Li₂Si₄O₉ (space group P2) by r²SCAN+rVV10 → static dielectric constant 4
SrRh2Sb2 (space group I4/mmm) by r2SCAN → formation energy -0.7 eV/atom
lithium platinum fluoride Li₂PtF (space group R3̄m) by r2SCAN → net magnetic moment 0.0 μB/atom
Zn₂GeMo₂O₈ (space group P6₃cm) by an independent-particle absorption spectrum (r²SCAN, shifted to HSE06's gap) → birefringence at 589 nm 0.481, refractive index at 589 nm 2.52, theoretical height of the onset of absorption above the band gap 0.06 eV
InOBr (space group Pmmn) by r²SCAN+rVV10 → density-of-states mass of the electrons 0.28 mₑ, electron mass in the lightest direction 0.25 mₑ, electron mass in the heaviest direction 0.32 mₑ, electrons' distance to the next band at their edge 2.63 eV, density-of-states mass of the holes 5.11 mₑ, hole mass in the lightest direction 0.58 mₑ
sodium palladium silicide NaPd₂Si₂ (space group I4/mmm) by r2SCAN → theoretical band gap 0.0 eV
tin oxide SnO (space group Pnma) by optB86b-vdW → density 5.89 g/cm³; vs observed: SnO (tetragonal, P4/nmm): density = 6.45 g/cm³ (298 K)
BeCN₂ (space group I4̄m2) by r2SCAN → mean electron effective mass 0.75 m_e